Calculated properties

At the DFT-r2SCAN level, an In atom (bonded to 5 O; 3.48 Å from the defect) at an O vacancy holding one H (charge -1; as H on metal; the missing O was bonded to 3 In; nearest metals In at 1.8 Å, In at 2.1 Å, In at 2.7 Å, In at 3.5 Å and In at 3.6 Å) in a-In-Zn-O (cation ratio In:Zn = 2:1) (remark: not checked against measurements; a learned potential made the glass; it may ionize in a larger cell; metals trap two of the electrons, and in HSE06 such forms are almost never as stable as charge +1; without the cell's charged background, about 0.2 eV higher per unit of positive charge; with the core hole its sign may differ) shows an In 1s XPS binding energy shift (initial-state approximation) referenced to the mean of all In sites in the defect-free film of -0.11 eV and an initial-state contribution to the In 1s binding energy shift, referenced to the same atom with no defect present of 0.00 eV.